Formula, Symmetry, Theory, Result
LaPt4Bi, F-43m, r2SCAN, La 5d partial density of states at the Fermi level per eV per La atom 0.25; La 4f partial density of states at the Fermi level per eV per La atom 0.047; Pt 5d partial density of states at the Fermi level per eV per Pt atom 0.30; Bi 6s partial density of states at the Fermi level per eV per Bi atom 0.022; Bi 6p partial density of states at the Fermi level per eV per Bi atom 0.51
Tb3Ni13B2, P6/mmm, r2SCAN, bulk resistivity times mean free path along the axis where the product is largest 21.4 ×10⁻¹⁶ Ω m²
Sc3Ir2In4, P-6, r2SCAN, DOS(EF) 0.41 per eV per atom
C10H13NO3, P-1, r2SCAN+rVV10 shifted to the HSE06 gap, "optical absorption edge at 1 μm⁻¹ (direct transitions only) 3.36 eV; calculated onset–gap separation (E_onset − E_gap) 0.09 eV; optical absorption edge at 10 μm⁻¹ (direct transitions only) 3.43 eV; linear absorption coefficient (direct transitions, 589 nm) 0.00 per μm; ideal solar cell efficiency for a 0.5 μm thick absorber with direct absorption only 1.8 %"
La4CBi2, I4/mmm, r2SCAN+rVV10, reflectance (λ = 450 nm) 38 %; reflectance (λ = 550 nm) 40 %; reflectance (λ = 633 nm) 35 %; reflectance (λ = 650 nm) 34 %
NaAc2OsO6, P21/c, r2SCAN, average volume per atom 14 Å3/atom
InGa2Se4, P-42m, r2SCAN+rVV10, average Bader charge of In 1.00 e; average Bader charge of Ga 0.96 e; average Bader charge of Se -0.73 e
Sr2Rh4Sb3, Cmce, r2SCAN, bulk resistivity times mean free path along the axis where the product is largest 29.0 ×10⁻¹⁶ Ω m²
YNiAl4Ge2, R-3m, r2SCAN, bare Drude plasma energy 3.47 eV; minimum Drude plasma frequency over polarization directions 2.70 eV; lowest-energy plasmon 15.89 eV; solar absorptivity of the opaque material 51 %; visible transmittance T_vis at a film thickness of 10 nm 20 %; width of the hyperbolic region 0.00 eV
Cu4SiP10, R3m, r2SCAN, average volume per atom 17 Å3/atom
C2H18N8O8P2, P-1, r2SCAN with spin–orbit coupling, hole-band spin splitting 0.00 meV; valence-band spin-splitting coefficient α 0.00 eV Å; conduction-band spin splitting Δc 0.00 meV; CB spin-splitting coefficient α 0.00 eV Å
C17H15NO4, P1, HSE06, calculated minimum direct band gap 3.52 eV; calculated band-gap energy (incl. SOC) 3.50 eV
Mg3PdGa3Si2, P-62m, r2SCAN, wavelength of the reflectance dip 540 nm; reflectance at the dip 57 %
HfRh2IrB, P4/mmm, r2SCAN, elastic stiffness constant C11 438 GPa; elastic stiffness constant C12 159 GPa; elastic stiffness constant C13 157 GPa; elastic stiffness constant C33 486 GPa; elastic stiffness constant C44 97.1 GPa; elastic stiffness constant C66 91.6 GPa
ZrHI3, Ima2, r2SCAN+rVV10, EFG Vzz (Zr) 12.0 ×10²¹ V/m²; EFG asymmetry parameter η at the Zr site 0.94; absolute value of eQV_zz/h at the zirconium nucleus 51.2 MHz; highest ν_NQR(Zr) 13.7 MHz; EFG Vzz (H) 0.99 ×10²¹ V/m²; EFG asymmetry parameter η at the H site 0.17
K3TeF, Pm-3m, r2SCAN+rVV10, EFG Vzz (K) -1.80 ×10²¹ V/m²; EFG asymmetry parameter η at the K site 0.00; absolute value of eQV_zz/h at the potassium nucleus 2.63 MHz; highest ν_NQR(K) 1.31 MHz; EFG Vzz (Te) 0.00 ×10²¹ V/m²; EFG Vzz (F) 0.00 ×10²¹ V/m²
La2Si3O9, P63/m, r2SCAN, electron effective mass 4.00 m0
PdS2, Pnnm, r2SCAN, interband contribution to ε2 at 0.5 eV 76; interband contribution to ε2 at 0.75 eV 29; interband contribution to ε2 at 1 eV 20; interband contribution to ε2 at 1.25 eV 10; interband contribution to ε2 at 1.5 eV 5.5; interband contribution to ε2 at 2 eV 5.5
CeNi2Sn2, P4/nmm, r2SCAN, 5s-projected electron count per Sn site in the occupied bands 1.4; barycentre of the filled part of the Sn 5s band referenced to the Fermi energy -7.77 eV; 5p-projected electron count per Sn site in the occupied bands 2.9; barycentre of the filled part of the Sn 5p band referenced to the Fermi energy -2.95 eV
Na2NpPuCl8, P2/m, r2SCAN+U, Np local moment -3.68 μ_B; Pu local moment 4.70 μ_B
Ca3Mg7Cu2, R-3m, r2SCAN, density ρ 2.34 g/cm³
BaZnAl2, R-3m, r2SCAN, bare Drude plasma energy 4.24 eV; minimum Drude plasma frequency over polarization directions 3.48 eV; lowest-energy plasmon 10.37 eV; solar absorptivity of the opaque material 47 %; visible transmittance T_vis at a film thickness of 10 nm 27 %; width of the hyperbolic region 0.00 eV
La3CuSi2, Pnma, r2SCAN, 5d-projected electron count per La site in the occupied bands 2.1; barycentre of the filled part of the La 5d band referenced to the Fermi energy -1.83 eV; 4f-projected electron count per La site in the occupied bands 0.1; barycentre of the filled part of the La 4f band referenced to the Fermi energy -1.37 eV; 3d-projected electron count per Cu site in the occupied bands 9.7; barycentre of the filled part of the Cu 3d band referenced to the Fermi energy -3.39 eV
La12Co2Ir5, C2/m, r2SCAN, N(EF) with SOC 0.78 per eV per atom; cohesive energy Ec including the spin-orbit interaction 5.07 eV atom⁻¹